Q: What does hybrid DFT (HSE06) give for BaCaAl4Se4Te4 in C222?
A: The onset of strong absorption (10 per μm) is 3.740 eV, the reflectance at 589 nm is 18.77 %, the refractive index at 589 nm is 2.529, the extinction coefficient at 589 nm is 0.000, the refractive index at 193 nm is 2.182 and the extinction coefficient at 193 nm is 2.167.

Q: What does hybrid DFT (HSE06) give for La₄GeZrO₁₀ in Amm2 (with the lattice vectors of La₄HfZrO₁₀)?
A: The onset of strong absorption (10 per μm) is 5.616 eV, the reflectance at 589 nm is 10.09 %, the refractive index at 589 nm is 1.931, the extinction coefficient at 589 nm is 0.000, the refractive index at 193 nm is 2.542 and the extinction coefficient at 193 nm is 0.359.